Calculated properties

Within r2SCAN+rVV10//rev-vdW-DF2, Nb overlayer of adatoms on Si-terminated NbSi$_{2}$(10$\bar{1}$2) (A = 1.53 nm²) (remark: not checked against measurements; the surface itself rearranges; lies above a mixture of thinner and denser layers in rev-vdW-DF2) is found to have a mean formation energy per adsorbate (2.6 per nm², against Nb(s)) of 0.15 eV.